Calculated properties

Formula & Space group & Theory & Result \\
\hline
KWO$_{2}$F$_{3}$ & Imma, #74 & r²SCAN & potassium 3p occupation number per atom 6.0; barycentre of the filled part of the K 3p band referenced to the valence band edge E$_{v}$ -11.07 eV; tungsten 5d occupation number per atom 3.0; barycentre of the filled part of the W 5d band referenced to the valence band edge E$_{v}$ -3.99 eV; oxygen 2p occupation number per atom 4.7; barycentre of the filled part of the O 2p band referenced to the valence band edge E$_{v}$ -1.76 eV \\
LaTeCl & P4/nmm, #129 & r2SCAN+rVV10 & rigidity modulus 31.1 GPa; Young's modulus 80.1 GPa; negative ratio of transverse to axial strain 0.29; crystallographic density D$_{x}$ 5.89 g cm⁻³; B 62.5 GPa; elastic anisotropy index Aᵁ 0.24 \\
Ti$_{2}$ZnN & R$\bar{3}$m, #166 & r²SCAN & magnitude of the Zn quadrupole coupling constant 27.7 MHz; highest-frequency Zn NQR line 8.30 MHz; V$_{zz}$ at the N nucleus -0.11 ×10²¹ V/m²; EFG asymmetry (N) 0.00; magnitude of the N quadrupole coupling constant 0.056 MHz; highest-frequency N NQR line 0.042 MHz \\
ZrGa$_{2}$Al & I$\bar{4}$m2, #119 & r²SCAN & mean ε2 over 800–2500 nm (interband only, no Drude term) 14 \\